Calculated properties

crystal  symmetry  functional  Voigt–Reuss–Hill shear modulus [GPa]  modulus of elasticity (Hill average) [GPa]  ω_max(Γ) of the simulation cell [1/cm]  E_mix (ref. CaPt3Al2 and CaAu3Al2, both P6/mmm) [meV per atom]  Poisson's ratio νH in the Hill approximation  speed of sound (longitudinal, polycrystalline) [km s⁻¹]
Ca2Pt5AuAl4  Cmmm  PET-OMAD-S (machine-learned potential)  63.95  165.2  428.6  5.912  0.292  4.518